Q: What does r²SCAN on r²SCAN+rVV10 geometries give for an O atom (bonded to P, and to Ti of the surface) of intact adsorbed BuPO3H2 on hydroxylated anatase TiO2(001), with 4.7 terminal OH per nm² (coverage 0.78 per nm²) (remark: the real surface's full reconstruction is left out)?
A: The Bader atomic charge q(O) in the electronic ground state is -1.44 e, the final-state partial charge on O from Bader analysis, including the charge of the core hole is -0.84 e and the adsorbate's uptake of Bader electrons in response to core ionisation (overstates the charge transfer) is 0.23.